LDA on r2SCAN+rVV10 geometries run on a free-standing (100) film of 8 cation layers cut from rock salt (Fm-3m) MgO, 2×2 cell, with 4 HF taken up on each face per 35 Å² cell (remark: not checked against measurements; sensitive to the arrangement of H) finished: magnitude of the difference between its faces' vacuum levels = 0.00 eV
RPBE run on a Si dangling bond (backed by two Si and one O) near the interface of Al2O3 on Si(001), 0.6 Å into the Si from interface 1, the upper (001) face of Si against Al2O3, total charge 0, reaction: Si-H + HCl → Si-Cl + H2 (remark: one path at one site in one model; not checked against measurements) finished: reaction energy from separated reactants to separated products = 0.28 eV
rev-vdW-DF2 run on reaction NiCp(NO)* → Ni(NO)* + (Cp)* on Ni/Si-terminated NiSi(111) precovered with 2.6 N(CH3)2 per nm², slab cell with a surface area of 1.16 nm² (remark: this method missed its lab check on clean surfaces' barriers; the layer rearranges into a higher form than its reference, and a lower one may exist; an adsorbed state may be short-lived; the path may rise further; only an estimate, as no saddle converged) finished: activation barrier from the adsorbed reactant = 1.52 eV
r2SCAN on PBEsol geometries run on structurally amorphous Ni5Al3, rapid quench from the liquid, moments initialised ferromagnetically (remark: this functional tends to overestimate metals' moments; a learned potential made the glass) finished: mean size of an atom's magnetic moment = 0.01 μB, largest size of an atom's magnetic moment = 0.22 μB
r2SCAN+rVV10 run on clean NiAl(110) surface with an adsorbed Au_2 cluster, unreacted with the surface (remark: this method missed its lab check) finished: energy of the heaped or upright form less the flat-lying form = 1.72 eV
PBEsol on rescaled r2SCAN geometries run on Ru2Al3 in I4/mmm, P trapped at a vacancy of Al, the lowest of the inequivalent Al sites, P next to 5 Ru and 5 Al, including the vacancy's formation, P taken from PH3 with release of H2, removed Al referred to the pure element (remark: not checked against measurements) finished: solution energy (without zero-point energy) = -0.51 eV, solution energy (with zero-point energy from r2SCAN) = -0.69 eV
DFT (r2SCAN) run on an O vacancy with added H near the interface of amorphous HfO2 on amorphous In2O3, 2.0 Å into the amorphous HfO2 from interface 1 (remark: one site in one model; includes a wider rearrangement of the stack; a lower structure may be missing; the passivant doesn't stay bonded at the defect; not checked against measurements) finished: passivation reaction energy (negative if exothermic) exchanging atoms with H2 molecules (Fermi level at mid-gap of amorphous In2O3) = -1.87 eV
DFT (r2SCAN) run on 2H-MoS2 in P63/mmc, vacancy of S, net spin 0 μB at charge 0 and 1 μB at charge -1 (remark: may be a broken-symmetry spin state; such barriers missed their lab check, and real ones can be far lower) finished: Marcus capture barrier (electron capture at charge 0) = 0.26 eV, classical capture barrier from the configuration-coordinate curves (hole capture at charge -1) = 1.93 eV, Marcus capture barrier (hole capture at charge -1) = 1.01 eV